hcp CrH by optB86b-vdW => elastic stiffness constant C33 481 GPa, elastic stiffness constant C44 194 GPa, elastic stiffness constant C66 135 GPa